Computed values

[N12] NaH6PO6 [#19]: average high-frequency dielectric constant = 2.150, polarization-averaged long-wavelength refractive index = 1.466 [measured: refractive index = 1.4629 (single value)]
[r²SCAN] Cs2HgSnS4 [#5]: length of lattice vector a = 10.71 Å, unit cell dimension b = 8.826 Å, unit-cell edge length c = 7.467 Å, theoretical density = 4.501 g/cm3, average nearest-neighbor distance ⟨d_NN⟩ = 2.662 Å, cell angle beta (conventional cell) = 131.8 deg
[OFR2] CaY3In8 [#160] (remark: doubtful: it includes the strain energy of another functional's geometry): formation energy = -0.4 eV atom⁻¹
[HISS] Mg3RuPd2InGa2 [#38]: calculated VBM–CBM gap = 0.0 eV
[MACE-MPA-0 (machine-learned potential)] Zr6CSb [#148]: lowest Γ-point phonon frequency excluding acoustic modes (imaginary reported as negative) = 56.66 cm-1
[HSE] HfGeO4 [I-4m2]: calculated direct band gap = 5.239 eV, Hill shear modulus = 66.00 GPa, Hill Young's modulus E_H = 178.2 GPa, second-order elastic constant C11 = 338.2 GPa, second-order elastic constant C12 = 112.6 GPa, second-order elastic constant C13 = 149.6 GPa
[PET-OMAD-S (machine-learned potential)] BeMg3S2Se2 [#160]: Hill shear modulus = 16.94 GPa, Hill Young's modulus E_H = 46.14 GPa, second-order elastic constant C11 = 78.39 GPa, second-order elastic constant C12 = 42.60 GPa, second-order elastic constant C13 = 37.38 GPa, second-order elastic constant C33 = 113.5 GPa
[HSE] Ge3Si3C4 [R3m], at 4 GPa: calculated VBM–CBM gap = 0.0 eV
[r²SCAN] Sc3P2Bi [#194]: length of lattice vector a = 3.829 Å, unit-cell edge length c = 20.09 Å, theoretical density = 5.285 g/cm3, average nearest-neighbor distance ⟨d_NN⟩ = 2.698 Å, min. Sc–1NN distance = 2.612 Å, maximum distance from Sc to its first-shell neighbors = 2.690 Å
[OFR2] HfTa2Fe3 [#123]: net spin moment = 0.3 Bohr magnetons per atom
[MACE-MPA-0 (machine-learned potential)] AuPt5 [#12], at 16 GPa: atomic volume = 15 Å³/atom
[r²SCAN] Tl4CdHgTe4 [#10] (remark: doubtful: it relaxed to a cell whose proportions differ from the given one's by over 8%): formation energy = -0.3 eV atom⁻¹
[PET-MAD-S 1.6 (machine-learned potential)] CdPo [F-43m]: Hill shear modulus = 10.94 GPa, Hill Young's modulus E_H = 29.88 GPa, second-order elastic constant C11 = 45.12 GPa, second-order elastic constant C12 = 32.89 GPa, second-order elastic constant C44 = 16.16 GPa, Voigt-Reuss-Hill Poisson ratio ν_VRH = 0.365
[r2SCAN+D3(BJ)] FeCl2F6 [R-3], at 1.5 GPa: N(E) within ~0.2 eV of E_F = 0.584 states/eV per atom, spin polarisation near the Fermi level = 99.99 %, maximum local spin moment = 2.476 Bohr magnetons
[HSE] CaZnBiSb [#139], +1% (100) biaxial strain: atomic volume = 27 Å³/atom
[PET-OMat-S (machine-learned potential)] YCu4Ga [Cmmm]: Hill shear modulus = 44.07 GPa, Hill Young's modulus E_H = 115.5 GPa, Voigt-Reuss-Hill Poisson ratio ν_VRH = 0.310, v_L (polycrystal) = 4.642 km/s, transverse elastic wave velocity in the polycrystal = 2.435 km/s, elastic Debye temperature θ_D = 326.1 K
[r2SCAN+D3(BJ)] α-tetrathiafulvalene (C6H4S4) [#14]: lowest Γ-point phonon frequency excluding acoustic modes (imaginary reported as negative) = 39.46 cm-1
[r²SCAN] VPt3Se6Te2 [#156] (remark: doubtful: the cells may differ in a second way, such as a distortion that only some of them made, so their differences needn't come from the stated change): N(E) within ~0.4 eV of E_F = 0.397 states/eV per atom
[RPA@r2SCAN] Ta5Ru [#65]: formation energy = -0.2 eV atom⁻¹
[MS2] Sb3S3O [P63/m]: calculated VBM–CBM gap = 0.0 eV
[HSE] Na2AgBiS4 [#85], ordered, space group P-4, 33% unlike pairs: calculated VBM–CBM gap = 0.3 eV
[GGA-PBEsol] Be2Cd3SSe4 [#119]: bulk modulus K = 63 GPa
[r²SCAN] Ni5Ag3 [#25]: atomic volume = 13 Å³/atom
[GGA-PBEsol] Hf6CuGa2 [#189], at 8 GPa: N(E) within ~0.2 eV of E_F = 0.909 states/eV per atom
[WC] Zr2Ge [P4/nmm] (remark: doubtful: it includes the strain energy of another functional's geometry): formation energy = -0.7 eV atom⁻¹
[GW (G₀W₀@r2SCAN)] PbZrO3 [Pbam], +1% biaxial strain in the (001) plane: calculated VBM–CBM gap = 3.7 eV
[DFT-LDA] MnGeSe4 [#12], ferromagnetic (001) sheets with alternating magnetization: N(E) within ~0.4 eV of E_F = 0.441 states/eV per atom, maximum local spin moment = 3.199 Bohr magnetons
[MACE-MPA-0 (machine-learned potential)] CoAg [#129]: lowest Γ-point phonon frequency excluding acoustic modes (imaginary reported as negative) = 74.77 cm-1
[r²SCAN] Cr2Nb2C3 [#12]: length of lattice vector a = 10.38 Å, unit cell dimension b = 3.034 Å, unit-cell edge length c = 5.174 Å, theoretical density = 7.049 g/cm3, average nearest-neighbor distance ⟨d_NN⟩ = 2.021 Å, cell angle beta (conventional cell) = 109.6 deg
[MACE-MPA-0 (machine-learned potential)] Mn4ZnGaC2 [#187]: formation energy = -0.2 eV atom⁻¹
[HSE] La6GdSe8 [#225], -1.2% (001) biaxial strain: net spin moment = 0.5 Bohr magnetons per atom
[GGA-PBEsol] La2MoO6 [#68] (remark: doubtful): directional harmonic mean hole mass ⟨1/m_h*⟩⁻¹ = 1.907 m_e